Computed values

scalar-relativistic MP2 run on an isolated pair of neutral Cr and Ge atoms, lowest electronic state found, relative to the separate atoms (remark: not checked against measurements) finished: interaction energy at a separation of 1.2 Å = 38.43 eV, interaction energy at a separation of 1.3 Å = 25.78 eV, interaction energy at a separation of 1.4 Å = 16.34 eV, interaction energy at a separation of 1.5 Å = 10.28 eV, interaction energy at a separation of 1.6 Å = 6.312 eV, interaction energy at a separation of 1.8 Å = 1.979 eV
scalar-relativistic LDA run on isolated neutral Li–Al diatomic system, lowest state found, referenced to the free atoms (remark: not checked against measurements) finished: interaction energy at a separation of 1.2 Å = 7.882 eV, interaction energy at a separation of 1.3 Å = 5.736 eV, interaction energy at a separation of 1.4 Å = 4.113 eV, interaction energy at a separation of 1.5 Å = 2.861 eV, interaction energy at a separation of 1.6 Å = 1.896 eV, interaction energy at a separation of 1.8 Å = 0.618 eV
scalar-relativistic LDA run on an isolated pair of neutral Sr and Re atoms, lowest electronic state found, relative to the separate atoms (remark: not checked against measurements; lacks spin-orbit coupling, which matters here) finished: interaction energy at a separation of 1.8 Å = 3.853 eV, interaction energy at a separation of 2 Å = 0.322 eV, interaction energy at a separation of 2.2 Å = -0.871 eV, interaction energy at a separation of 2.4 Å = -1.223 eV, interaction energy at a separation of 2.6 Å = -1.158 eV
scalar-relativistic CCSD(T) run on an isolated pair of neutral H and Au atoms, lowest electronic state found, relative to the separate atoms (remark: not checked against measurements) finished: interaction energy at a separation of 0.7 Å = 38.60 eV, interaction energy at a separation of 0.8 Å = 20.65 eV, interaction energy at a separation of 0.9 Å = 10.30 eV, interaction energy at a separation of 1 Å = 4.200 eV, interaction energy at a separation of 1.1 Å = 0.612 eV, interaction energy at a separation of 1.2 Å = -1.452 eV
scalar-relativistic ωB97M-V run on isolated neutral Cu–Xe diatomic system, lowest state found, referenced to the free atoms (remark: not checked against measurements) finished: interaction energy at a separation of 0.7 Å = 735.2 eV, interaction energy at a separation of 0.8 Å = 445.0 eV, interaction energy at a separation of 0.9 Å = 269.7 eV, interaction energy at a separation of 1 Å = 165.6 eV, interaction energy at a separation of 1.1 Å = 103.9 eV, interaction energy at a separation of 1.2 Å = 66.65 eV
scalar-relativistic MP2 run on isolated neutral Be–I diatomic system, lowest state found, referenced to the free atoms (remark: not checked against measurements) finished: interaction energy at a separation of 1.6 Å = 1.471 eV, interaction energy at a separation of 1.8 Å = -1.618 eV, interaction energy at a separation of 2 Å = -2.764 eV
scalar-relativistic PBE0 run on isolated neutral Be–Xe diatomic system, lowest state found, referenced to the free atoms (remark: not checked against measurements) finished: interaction energy at a separation of 0.9 Å = 85.38 eV, interaction energy at a separation of 1 Å = 60.14 eV, interaction energy at a separation of 1.1 Å = 42.66 eV, interaction energy at a separation of 1.2 Å = 30.21 eV, interaction energy at a separation of 1.3 Å = 21.36 eV, interaction energy at a separation of 1.4 Å = 15.15 eV
scalar-relativistic Hartree-Fock run on an isolated pair of neutral O and Kr atoms, lowest electronic state found, relative to the separate atoms (remark: not checked against measurements) finished: interaction energy at a separation of 0.45 Å = 829.0 eV, interaction energy at a separation of 0.5 Å = 615.9 eV, interaction energy at a separation of 0.6 Å = 361.8 eV, interaction energy at a separation of 0.7 Å = 218.5 eV, interaction energy at a separation of 0.8 Å = 130.0 eV, interaction energy at a separation of 0.9 Å = 76.49 eV
scalar-relativistic LDA run on an isolated pair of neutral Ni and Au atoms, lowest electronic state found, relative to the separate atoms (remark: not checked against measurements) finished: interaction energy at a separation of 0.8 Å = 441.8 eV, interaction energy at a separation of 0.9 Å = 264.0 eV, interaction energy at a separation of 1 Å = 161.9 eV, interaction energy at a separation of 1.1 Å = 100.5 eV, interaction energy at a separation of 1.2 Å = 62.40 eV, interaction energy at a separation of 1.3 Å = 38.30 eV
scalar-relativistic Hartree-Fock run on isolated neutral S–Tl diatomic system, lowest state found, referenced to the free atoms (remark: not checked against measurements) finished: interaction energy at a separation of 0.3 Å = 7629.5 eV, interaction energy at a separation of 0.35 Å = 5153.1 eV, interaction energy at a separation of 0.4 Å = 3591.5 eV, interaction energy at a separation of 0.45 Å = 2556.9 eV, interaction energy at a separation of 0.5 Å = 1862.7 eV, interaction energy at a separation of 0.6 Å = 1057.3 eV
scalar-relativistic r2SCAN run on isolated neutral N–Y diatomic system, lowest state found, referenced to the free atoms (remark: not checked against measurements) finished: interaction energy at a separation of 0.15 Å = 9086.1 eV, interaction energy at a separation of 0.2 Å = 5303.6 eV, interaction energy at a separation of 0.25 Å = 3426.2 eV, interaction energy at a separation of 0.3 Å = 2275.1 eV, interaction energy at a separation of 0.35 Å = 1554.1 eV, interaction energy at a separation of 0.4 Å = 1093.9 eV
scalar-relativistic Hartree-Fock run on an isolated pair of neutral Si and S atoms, lowest electronic state found, relative to the separate atoms (remark: not checked against measurements) finished: interaction energy at a separation of 0.125 Å = 11300.9 eV, interaction energy at a separation of 0.15 Å = 8279.4 eV, interaction energy at a separation of 0.2 Å = 4809.1 eV, interaction energy at a separation of 0.25 Å = 3024.3 eV, interaction energy at a separation of 0.3 Å = 2038.8 eV, interaction energy at a separation of 0.35 Å = 1464.4 eV